Simulation summary

delafossite AlCuO2 (space group R-3m), point defect Sb_{Cu}, 1 in every 13 substituted
functional: GGA-PBEsol
net spin magnetic moment per cell: 2 μ_B
largest single-site spin moment (m_max): 0.181 μ_B

B1 BaO, point defect Si_{O}, dopant: Si, 12.5%
functional: r²SCAN
net spin magnetic moment per cell: 2 μ_B

InGa6N7 (space group R3), C substituting for N (site 1 of 3), 1 in 14
functional: GGA-PBEsol
remark: doubtful: the moment doesn't fit the electron count, so bands are partly filled on this k-mesh
net spin magnetic moment per cell: 0.776 μ_B
largest single-site spin moment (m_max): 0.136 μ_B

Al5As4Sb (space group Imm2), neutral point defect Va_{As} (site 1 of 2), supercell size: 30 atoms
functional: DFT-LDA
remark: doubtful: the moment doesn't fit the electron count, so bands are partly filled on this k-mesh
net spin magnetic moment per cell: 0.780 μ_B
largest single-site spin moment (m_max): 0.044 μ_B

α-FeBiO3, point defect K_{Bi}, 1 in every 8 substituted
functional: r²SCAN
net spin magnetic moment per cell: 2 μ_B
largest single-site spin moment (m_max): 3.753 μ_B

CuBSSe (space group I2_12_12_1), point defect P_{S}, 1 in every 8 substituted
functional: r²SCAN
net spin magnetic moment per cell: 1 μ_B
largest single-site spin moment (m_max): 0.157 μ_B

Fe2Cs4O5 (space group C2/c), neutral point defect Va_{Cs} (6-fold site), supercell size: 44 atoms
functional: GGA-PBEsol
remark: not the ground state
net spin magnetic moment per cell: 39 μ_B
largest single-site spin moment (m_max): 3.474 μ_B

Mg2SiO4 (space group P-3m1), Pt substituting for Mg (site 2 of 2), 6.25% Pt
functional: MS-B86bl
net spin magnetic moment per cell: 1.998 μ_B
largest single-site spin moment (m_max): 1.292 μ_B

alpha-GaCuO2, point defect Mo_{Ga}, dopant: Mo, 14.3%
functional: GGA-PBEsol
net spin magnetic moment per cell: 3 μ_B

Lu2GeSiO7 (space group Cm), neutral point defect H_{i}, supercell size: 33 atoms
functional: GGA-PBEsol
net spin magnetic moment per cell: 1 μ_B
largest single-site spin moment (m_max): 0.166 μ_B

orthorhombic SiS2, point defect Bi_{Si}, 1 in every 16 substituted
functional: rVV10
net spin magnetic moment per cell: 1 μ_B
largest single-site spin moment (m_max): 0.134 μ_B

epsilon-FeSi (space group P2_13), point defect Al_{Si}, 1 in every 16 substituted
functional: GGA-PBEsol
net spin magnetic moment per cell: 0.996 μ_B
largest single-site spin moment (m_max): 0.124 μ_B

zircon-type VYO4, point defect Sc_{V}, 1 in every 6 substituted
functional: GGA-PBEsol
net spin magnetic moment per cell: 2 μ_B
largest single-site spin moment (m_max): 0.330 μ_B

monoclinic wolframite NbScO4, point defect Ru_{Sc}, 1 in every 4 substituted
functional: r²SCAN
net spin magnetic moment per cell: 1 μ_B
largest single-site spin moment (m_max): 0.707 μ_B

MoTe2 (space group P-6m2), point defect Sc_{Mo} (site 2 of 3), 1 in every 12 substituted
functional: r²SCAN
remark: doubtful: the moment doesn't fit the electron count, so bands are partly filled on this k-mesh
net spin magnetic moment per cell: 1.875 μ_B
largest single-site spin moment (m_max): 0.684 μ_B

BaSc2Ni9 (space group R-3m), Lu substituting for Sc, 12.5% Lu
functional: GGA-PBEsol
remark: doubtful
net spin magnetic moment per cell: 3.464 μ_B

AlScN2 (space group Pmc2_1), point defect Hg_{Al}, 1 in every 8 substituted
functional: TASK
net spin magnetic moment per cell: 0.921 μ_B
largest single-site spin moment (m_max): 0.195 μ_B

CoScCs2Br6 (space group P-3m1), neutral point defect Cs_{i}, supercell size: 30 atoms
functional: r²SCAN
net spin magnetic moment per cell: 5 μ_B
largest single-site spin moment (m_max): 1.950 μ_B

Zn7SSe6 (space group Imm2), neutral point defect Va_{Zn} (site 4 of 4), supercell size: 28 atoms
functional: r²SCAN
remark: doubtful
net spin magnetic moment per cell: 0.265 μ_B
largest single-site spin moment (m_max): 0.086 μ_B

InLaF6 (space group Fm-3m), neutral point defect H_{i}, supercell size: 32 atoms
functional: PBEsol+SOC
net spin magnetic moment per cell: 1 μ_B
highest atom-resolved orbital moment mL in absolute value: 0.000 μ_B

Bi2MgSrCs2 (space group P-4m2), point defect Ag_{Mg}, 1 in every 4 substituted
functional: r²SCAN
net spin magnetic moment per cell: 1 μ_B
largest single-site spin moment (m_max): 0.122 μ_B

β-GaSe, point defect Na_{Se}, 1 in every 16 substituted
functional: rMS-RPBEl
remark: doubtful: the moment doesn't fit the electron count, so bands are partly filled on this k-mesh
net spin magnetic moment per cell: 0.780 μ_B
largest single-site spin moment (m_max): 0.079 μ_B

chalcopyrite CuBSe2, point defect Ti_{Cu}, 1 in every 8 substituted
functional: r²SCAN
net spin magnetic moment per cell: 2.925 μ_B
largest single-site spin moment (m_max): 1.664 μ_B

BaTlO6I (space group P312), N substituting for O, 1 in 18
functional: r²SCAN
net spin magnetic moment per cell: 1 μ_B
largest single-site spin moment (m_max): 0.774 μ_B

Zn2CsBO3Cl2 (space group R32), neutral point defect Va_{Cs}, supercell size: 36 atoms
functional: PBEsol+D3
remark: doubtful: the moment doesn't fit the electron count, so bands are partly filled on this k-mesh
net spin magnetic moment per cell: 0.562 μ_B
largest single-site spin moment (m_max): 0.045 μ_B

Ga3Sr3Si2SbO14 (space group P321), point defect Cd_{Ga}, 1 in every 6 substituted
functional: GGA-PBEsol
net spin magnetic moment per cell: 1 μ_B
largest single-site spin moment (m_max): 0.193 μ_B

Mo3Ni2O8 (space group P6_3mc), point defect Cr_{Ni} (4-fold site), 1 in every 4 substituted
functional: r²SCAN
remark: doubtful: the moment doesn't fit the electron count, so bands are partly filled on this k-mesh
net spin magnetic moment per cell: 9.851 μ_B
largest single-site spin moment (m_max): 2.905 μ_B

AgSe3I (space group Pmna), Br substituting for Se (3-fold site), 1 in 24
functional: GGA-PBEsol
remark: doubtful
net spin magnetic moment per cell: 0.333 μ_B
largest single-site spin moment (m_max): 0.104 μ_B

FeCs4O3 (space group P-1), point defect Al_{Fe}, 1 in every 4 substituted
functional: r²SCAN
remark: doubtful: two programs disagree under PBEsol
net spin magnetic moment per cell: 13 μ_B

W2ZrO8 (space group Pmn2_1), point defect Ta_{Zr}, 1 in every 4 substituted
functional: r²SCAN+rVV10
remark: doubtful: the moment doesn't fit the electron count, so bands are partly filled on this k-mesh
net spin magnetic moment per cell: 0.750 μ_B
largest single-site spin moment (m_max): 0.185 μ_B

IrLi2Na2O4 (space group C2/m), neutral point defect Va_{O} (4-fold site), supercell size: 27 atoms
functional: GGA-PBEsol
net spin magnetic moment per cell: 3 μ_B
largest single-site spin moment (m_max): 0.553 μ_B

Bi2Mn2Ca (space group P-3m1), neutral point defect Va_{Bi}, supercell size: 30 atoms
functional: r²SCAN
net spin magnetic moment per cell: 1 μ_B
largest single-site spin moment (m_max): 4.550 μ_B